Compound & Symmetry & Case & Method & Remark & γ$_{surf}$ [J m⁻²] \\
\hline
BNbO$_4$ & F-43m & (1 1 0) slab, film thickness 5.4 Å & r2SCAN meta-GGA & - & 2.13 \\
BaNiGa2 & R-3m & (11-20) surface, 10.4 Å film & SevenNet-0 (machine-learned potential) & - & 0.66 \\
Al$_2$MnGe & Cmcm & (0 0 1) slab, film thickness 3.9 Å & DFT-LDA & doubtful: it includes the strain energy of another functional's geometry & 1.86 \\
Pd$_2$Sc$_2$Ge$_3$ & Cmcm & (1 1 0) slab, film thickness 7.8 Å & PET-MAD-S 1.6 (machine-learned potential) & - & 1.38 \\
Zn$_4$RuSc$_2$ & P4/nmm & (1 0 0) slab, film thickness 10.0 Å & HSE06 hybrid DFT & doubtful: it includes the strain energy of another functional's geometry & 1.46 \\
WMo2AlN4 & P3m1 & (11-20) surface, 4.4 Å film & HSE06 hybrid DFT & doubtful: it includes the strain energy of another functional's geometry & 1.32 \\
IrCaO$_3$ & R-3 & (0001) slab, film thickness 4.8 Å & MACE-MPA-0 (machine-learned potential) & - & 0.68 \\
Ni$_2$Co$_5$Mn$_3$ & P4/mmm & (1 1 0) slab, film thickness 3.4 Å & r2SCAN meta-GGA & not the ground state; doubtful: it includes the strain energy of another functional's geometry & 1.72 \\
ZrTiAs & I4/mmm & (100) surface, 5.6 Å film & HISS & doubtful: it includes the strain energy of another functional's geometry & 2.16 \\
WPtAu & P4/nmm & (100) surface, 5.5 Å film & r2SCAN meta-GGA & - & 1.91 \\
Ti$_4$Zr & I4/m & (1 0 1) slab, film thickness 10.5 Å & PET-MAD-S 1.6 (machine-learned potential) & - & 2.10 \\
RuTa$_5$ & C2/m & (1 0 0) slab, film thickness 9.7 Å & r2SCAN meta-GGA & - & 3.30 \\
scheelite NbCeO$_4$ & - & (0 0 1) slab, film thickness 5.6 Å & PBEsol+SOC & - & 0.75 \\
PtRh$_2$Ir & R-3m & (11-20) slab, film thickness 5.4 Å & r2SCAN+SOC & doubtful: it includes the strain energy of another functional's geometry & 2.67 \\
Sc2AsSb & R-3m & (11-20) surface, 7.9 Å film & HSE06 hybrid DFT & doubtful: it includes the strain energy of another functional's geometry & 1.21 \\
NiAgCu4 & P-3m1 & (10-10) surface, 4.5 Å film & SevenNet-l3i5 (machine-learned potential) & - & 1.26 \\